DFT results

dissociation of adsorbed CH3CH(CH2)CH3 into adsorbed CH3CH(CH)CH3 and H on the Al/Ni-terminated NiAl(110) surface | rev-vdW-DF2 (remark: not checked against measurements) | surface reaction energy ΔE, each adsorbate in its own cell: 0.29 eV
Li4RhH4 (I4/m), r2SCAN structure | r2SCAN + Boltzmann transport with a constant mean free path (remark: not checked against measurements) | orbital magnetoresistance with the field perpendicular to the current (three-axis average, field × mean free path = 100 T nm): 0.26 % | orbital magnetoresistance with the field perpendicular to the current (three-axis average, field × mean free path = 1000 T nm): 11 % | longitudinal orbital MR (three-axis average, field × mean free path = 100 T nm): 0.14 % | longitudinal orbital MR (three-axis average, field × mean free path = 1000 T nm): 6.2 %
the gas-phase dissociation SiCl(NHMe)⁻ → Si(NHMe)⁻ + Cl | ωB97M-V//ωB97X-D3(BJ) (remark: not checked against measurements; a ground state's spin is unsure) | reaction energy for dissociation at 0 K: 4.73 eV
gas-phase ion-pair formation e⁻ + SnH2(py) → SnH2⁻ + pyridine⁺ + e⁻, py: pyridine | B2GP-PLYP-D3(BJ)//ωB97X-D3(BJ) (remark: not checked against measurements) | thermochemical onset at 0 K: 9.00 eV
monoclinic zirconium oxide, He interstitial migration, path: the lowest for long-range travel within one plane, charge 0 | r2SCAN (remark: not checked against measurements) | ΔP_min, lowest principal value of the transition-state elastic dipole tensor less the orientational average of the ground-state one (P > 0 for expansion): 0.9 eV | intermediate principal component of the activation elastic dipole, saddle point minus orientation-averaged ground state (positive if it expands the crystal): 6.8 eV | largest principal value of the saddle-point elastic dipole tensor relative to the orientationally averaged ground-state dipole tensor (positive for lattice expansion): 9.6 eV
Si0.5Ge0.5(100)-(2×1) with one Cl per dimer atom, etch step Cl2(g) → Cl (held as an anion, near the surface but with no covalent bond to it) + Cl (on the site's own Si and its neighbour Ge), with the surface's Si-Ge parted (the first reaction of Cl2 near the Si-Ge back bond of (*Ge)(*GeCl)(*Si)SiCl), 1.22 nm² cell | transition-state theory on r2SCAN+rVV10 (remark: this method missed its lab check on barriers; another bond may react more easily; one random arrangement of the alloy) | common logarithm of the reaction frequency per free site in s⁻¹ at 25 °C, gas supplied at 1 Torr: -3.8 | common logarithm of the reaction frequency per free site in s⁻¹ at 250 °C, gas supplied at 1 Torr: -1.1 | common logarithm of the reaction frequency per free site in s⁻¹ at 600 °C, gas supplied at 1 Torr: 0.5 | log10 of the unimolecular rate constant in s⁻¹ at 25 °C, adsorbed state to transition state: 2.9 | log10 of the unimolecular rate constant in s⁻¹ at 250 °C, adsorbed state to transition state: 6.7
amorphous In-Ga-Zn oxide (In:Ga:Zn = 1:3:6), O atom (bonded to 1 In, 2 Ga and 1 Zn; 3.19 Å from the defect) at interstitial H (charge +1; as a hydroxyl; nearest metals Zn at 2.5 Å, Zn at 2.7 Å, In at 2.7 Å, Zn at 2.7 Å and Ga at 2.8 Å) | LAK on r2SCAN geometries (remark: such values missed their lab check; a learned potential made the glass; includes a lasting rearrangement of the glass) | ¹⁷O quadrupole coupling constant (C_Q): 2.51 MHz
amorphous InGaZnO_x (In/Ga/Zn molar ratio 1/1/2), O atom (bonded to 3 In and 1 Zn at 2.01 to 2.64 Å), defect-free, quenched sample 5 | r2SCAN (remark: such values missed their lab check; a learned potential made the glass) | ¹⁷O quadrupole coupling constant (C_Q): -2.59 MHz | quadrupolar asymmetry parameter η_Q: 0.76